Simulation summary

Sr2Rh3As2 (space group C2/m, #12) by DFT-r2SCAN -> computed band gap 0.0 eV
Sr2AgAuAs2 (space group P-6m2, #187) by DFT-HSE06 -> computed band gap 0.0 eV
Y4In2CN (space group P-3m1) by DFT-r2SCAN -> computed band gap 0.0 eV
Gd3Mg3HgGa2 (space group P-62m, #189) by DFT-r2SCAN -> computed band gap 0.0 eV
CaSb (space group P63/mmc, #194) by r2SCAN+rVV10 -> computed band gap 0.0 eV
La2Ni4ZnGe3 (space group P-4m2, #115) by DFT-r2SCAN -> computed band gap 0.0 eV
CsLaCuCl5 (space group C2/c) by DFT-HSE06 -> computed band gap 3.9 eV
AmBrCl2 (space group Pm, #6) by DFT-HSE06 -> computed band gap 2.5 eV
Cr2RuSe4 (space group P-1, #2) by DFT-r2SCAN -> computed band gap 0.2 eV
ScZr2Ni9 (space group R-3m, #166) by DFT-r2SCAN -> computed band gap 0.0 eV
Rb4KMg3F12 (space group Im-3m, #229) by DFT-HSE06 -> computed band gap 0.0 eV
C16H12FNO2S (space group P-1) by DFT-HSE06 -> computed band gap 4.2 eV